Computed values

SrAg3Ni4O12 (Im-3)
functional: r²SCAN+U
interband ε$_{2}$ at 0.5 eV: 29
interband ε$_{2}$ at 0.75 eV: 19
interband ε$_{2}$ at 1 eV: 14
interband ε$_{2}$ at 1.25 eV: 9.7
interband ε$_{2}$ at 1.5 eV: 8.2
interband ε$_{2}$ at 2 eV: 6.6

HfVMo (Imma)
functional: DFT-r2SCAN
interband ε$_{2}$ at 3 eV: 21
interband ε$_{2}$ at 5 eV: 11

PtRu$_{3}$V$_{2}$ (I4$_{1}$/amd, tetragonal)
functional: DFT-r2SCAN
interband ε$_{2}$ at 0.5 eV: 127
interband ε$_{2}$ at 0.75 eV: 91
interband ε$_{2}$ at 1 eV: 66
interband ε$_{2}$ at 1.25 eV: 66
interband ε$_{2}$ at 1.5 eV: 54
interband ε$_{2}$ at 2 eV: 41

Ga$_{3}$Pd$_{5}$ (Pbam, orthorhombic)
functional: DFT-r2SCAN
interband ε$_{2}$ at 0.5 eV: 58
interband ε$_{2}$ at 0.75 eV: 63
interband ε$_{2}$ at 1 eV: 60
interband ε$_{2}$ at 1.25 eV: 36
interband ε$_{2}$ at 1.5 eV: 23
interband ε$_{2}$ at 2 eV: 19

Al$_{2}$MnPd$_{3}$ (P4/mmm, tetragonal)
functional: DFT-r2SCAN
interband ε$_{2}$ at 3 eV: 8.5
interband ε$_{2}$ at 5 eV: 6.6

dichromium phosphide (P-62m, hexagonal)
functional: DFT-r2SCAN
interband ε$_{2}$ at 3 eV: 17
interband ε$_{2}$ at 5 eV: 8.3

AgSe (Cmcm, orthorhombic)
functional: r²SCAN+rVV10
interband ε$_{2}$ at 0.5 eV: 17
interband ε$_{2}$ at 0.75 eV: 5.9
interband ε$_{2}$ at 1 eV: 2.0
interband ε$_{2}$ at 1.25 eV: 2.9
interband ε$_{2}$ at 1.5 eV: 2.7
interband ε$_{2}$ at 2 eV: 3.0

CoTeSe2 (P21/m)
functional: r²SCAN+rVV10
interband ε$_{2}$ at 3 eV: 12
interband ε$_{2}$ at 5 eV: 5.2

Mg$_{8}$Pd$_{2}$Zn (C2/m, monoclinic)
functional: DFT-r2SCAN
interband ε$_{2}$ at 3 eV: 6.4
interband ε$_{2}$ at 5 eV: 2.2

BaGa$_{2}$H$_{2}$ (P-3m1, trigonal)
functional: DFT-r2SCAN
interband ε$_{2}$ at 0.5 eV: 4.3
interband ε$_{2}$ at 0.75 eV: 4.1
interband ε$_{2}$ at 1 eV: 9.4
interband ε$_{2}$ at 1.25 eV: 13
interband ε$_{2}$ at 1.5 eV: 15
interband ε$_{2}$ at 2 eV: 9.7

MgPdSn$_{3}$ (C2/m, monoclinic)
functional: DFT-r2SCAN
interband ε$_{2}$ at 0.5 eV: 104
interband ε$_{2}$ at 0.75 eV: 68
interband ε$_{2}$ at 1 eV: 52
interband ε$_{2}$ at 1.25 eV: 44
interband ε$_{2}$ at 1.5 eV: 39
interband ε$_{2}$ at 2 eV: 31

LaSbSe (P4/nmm)
functional: r²SCAN+rVV10
interband ε$_{2}$ at 3 eV: 7.7
interband ε$_{2}$ at 5 eV: 9.6